Calculated properties

LC-ωPBE-D3(BJ)/SMD//B3LYP-D4 predicts that the aqueous cleavage of the Si-N bond of SiF3-N(SiH3)2 (a cluster model of silicon nitride) by HF (1 further explicit water, etchant at 1 mol/L, associative path) (remark: this method missed its lab check) has a Gibbs energy change ΔG for forming the prereaction complex from the separated reactants at 25 °C of 29.7 kJ/mol, a Gibbs free energy difference ΔG at 25 °C of transition state 1 (Si-F formation accompanied by H transfer) with respect to the sum of the isolated reactants of 39.5 kJ/mol, a free-energy difference at 25 °C (first intermediate, an adduct, minus separated reactants) of 33.0 kJ/mol, a relative Gibbs energy of TS2 (hydrogen transfer, 25 °C, separated reactants as zero) of 63.5 kJ/mol, a Gibbs free energy of the second intermediate (adduct) relative to the separated reactants at 25 °C of -2.6 kJ/mol and a ΔG(TS3, Si–O formation) vs. separated reactants at 25 °C of 12.6 kJ/mol.